Simulation summary

As2 Cd1 Fe1 Na2 (P-4m2, tetragonal) / SevenNet-0 (machine-learned potential) / energy of formation -0.17 eV per atom
Mn1 O6 Sr2 Ti1 (P4/mmm, tetragonal) / PBEsol (remark: not the ground state) / lattice constant a 5.410 Å / lattice constant c 3.858 Å / density 5.501 g/cm³ / mean distance to the nearest neighbour 2.060 Å / mean distance from Sr to its 12 nearest neighbours 2.713 Å